crystal & space group & functional & result \\
\hline
Al$_{4}$HfTi$_{2}$ & I4/mmm & LDA & average DOS within approximately ±0.2 eV of the Fermi level 0.750 states/eV per atom \\
CuHfSn & P6$_{3}$mc & mBEEF & V/N 17.9 Å^3/atom \\